Calculated properties

When V on Si's site in 4H-SiC in P63mc (4H polytype, quasi-cubic (k) Si site, charge +1) is calculated with GGA-PBEsol (remark: from a small supercell, whose images affect the defect strongly), the d(V–C) for the 3 closest C atoms is 1.92 Å, the V–C stretching force constant for the 3 nearest C neighbors is 12.8 eV/Å², the V–C distance (4th nearest C atom) is 1.93 Å and the bond-stretching force constant k between V and its 4th closest C atom is 11.9 eV/Å².

When a substitutional vanadium dopant in cubic diamond (carbon) (charge -1, 2 unpaired electrons) is calculated with r²SCAN, the d(V–C) for the 4 closest C atoms is 1.82 Å and the V–C stretching force constant for the 4 nearest C neighbors is 28.5 eV/Å².